r2SCAN+rVV10 run on triclinic C14H10N6 (P-1) finished: electron DOS mass m_de = 10 m0, effective density of states in the conduction band at room temperature = 8.2e+20 cm^-3, splitting between the lowest and second-lowest conduction bands = 0.00 eV, m_h = 4.5 m0, effective hole mass for density of states calculations = 8.3 m0, N_V (300 K) = 6e+20 cm^-3
r2SCAN+rVV10 run on cubic Na6SrCl8 (Fm-3m) finished: electron DOS mass m_de = 0.41 m0, effective density of states in the conduction band at room temperature = 6.6e+18 cm^-3, splitting between the lowest and second-lowest conduction bands = 1.17 eV, m_h = 3.6 m0, effective hole mass for density of states calculations = 8.9 m0, N_V (300 K) = 6.7e+20 cm^-3
r2SCAN+rVV10 run on monoclinic C12H22Br2 (C2/c) finished: electron DOS mass m_de = 2.1 m0, effective density of states in the conduction band at room temperature = 7.8e+19 cm^-3, splitting between the lowest and second-lowest conduction bands = 0.67 eV, m_h = 1.3 m0, effective hole mass for density of states calculations = 2.1 m0, N_V (300 K) = 7.5e+19 cm^-3
r2SCAN run on cubic KSbO3 (Pn-3) finished: electron DOS mass m_de = 0.38 m0, effective density of states in the conduction band at room temperature = 6e+18 cm^-3, splitting between the lowest and second-lowest conduction bands = 1.58 eV, m_h = 12 m0, effective hole mass for density of states calculations = 5.9 m0, N_V (300 K) = 3.6e+20 cm^-3